{"formula": "MnFe5", "sg": "Cm", "xc": "r2SCAN", "cell volume per atom [A^3/atom]": 13}
{"formula": "Zr5Al3C", "sg": "P63/mcm", "xc": "r2SCAN", "color coordinate L*": 77, "a* (CIELAB colour)": 0.00, "b* coordinate in CIELAB colour space": 0.00, "CIELAB chroma C*": 0.00}
{"formula": "Sc4Ni2Cu", "sg": "R-3m", "xc": "r2SCAN", "real part of the dielectric function at 633 nm": -0.86, "imaginary permittivity ε″ at 633 nm": 11}
{"formula": "BaAgScTe2Se", "sg": "Cmcm", "xc": "r2SCAN+rVV10", "Ag 4d PDOS per atom integrated over occupied states": 9.8, "centroid of the occupied Ag 4d PDOS (E_VBM = 0) [eV]": -4.38, "Ba 5p PDOS per atom integrated over occupied states": 6.0, "centroid of the occupied Ba 5p PDOS (E_VBM = 0) [eV]": -13.44, "Sc 3d PDOS per atom integrated over occupied states": 1.6, "centroid of the occupied Sc 3d PDOS (E_VBM = 0) [eV]": -2.44}